We ran DFT-r2SCAN on a Pb(In) center in orthorhombic AgInPtO4 (space group Imma) (1-in-4 replacement) (remark: doubtful: the moment doesn't fit the electron count, so bands are partly filled on this k-mesh) and found that its net μ_spin per cell is 0.666 μB and its maximum spin magnetic moment on a single atom is 0.079 μB.

We ran DFT-r2SCAN on a Zn(Ge) center in beta-germanium nitride (1-in-18 replacement) and found that its net μ_spin per cell is 2 μB and its maximum spin magnetic moment on a single atom is 0.592 μB.

When Cl substituting for O (2-fold site) in Rb3NaW2O8 (space group P-3m1) (1 in 24) is calculated with DFT-r2SCAN, the net μ_spin per cell is 1 μB.

When a F(i)[0] center in trigonal KCdBiCl6 (space group P312) (27-site supercell) is calculated with mBEEF, the net μ_spin per cell is 1 μB and the maximum spin magnetic moment on a single atom is 0.400 μB.

When a P(i)[0] center in monoclinic CaTiP2O8 (space group C2/m) (36-site supercell) is calculated with optB88-vdW+U, the net μ_spin per cell is 1 μB and the maximum spin magnetic moment on a single atom is 0.935 μB.

When Fe substituting for Rh in MgZrRuRh (space group F-43m) (1 in 8) is calculated with DFT-r2SCAN (remark: doubtful), the net μ_spin per cell is 3.038 μB.

When a Se(i)[0] center in tetragonal Cu6MnWSe8 (space group P-4m2) (32-site supercell) is calculated with r²SCAN+rVV10, the net μ_spin per cell is 6 μB and the maximum spin magnetic moment on a single atom is 3.854 μB.

When a Bi(Hf) center in orthorhombic SrHfO3 (strontium hafnate) (space group Pnma) (1-in-8 replacement) is calculated with DFT-r2SCAN (remark: doubtful: the moment doesn't fit the electron count, so bands are partly filled on this k-mesh), the net μ_spin per cell is 0.778 μB and the maximum spin magnetic moment on a single atom is 0.138 μB.

When a Pd(Ta) center in orthorhombic lanthanum tantalate (with 25% palladium) is calculated with WC, the net μ_spin per cell is 1 μB.

We ran r²SCAN+rVV10 on Sb substituting for Se in Cd2SnSe4 (space group I-42m) (1 in 20) and found that its net μ_spin per cell is 1 μB and its maximum spin magnetic moment on a single atom is 0.391 μB.

We ran r²SCAN+rVV10 on an Ag(Ir) center in rhombohedral Ca4IrO6 (space group R-3c) (1-in-4 replacement) (remark: doubtful: the cell isn't fully relaxed) and found that its net μ_spin per cell is 2 μB and its maximum spin magnetic moment on a single atom is 0.681 μB.

We ran LDA+U on a Co(Sn) center in rutile tin dioxide (1-in-8 replacement) (remark: doubtful: the moment doesn't fit the electron count, so bands are partly filled on this k-mesh) and found that its net μ_spin per cell is 4.801 μB and its maximum spin magnetic moment on a single atom is 3.204 μB.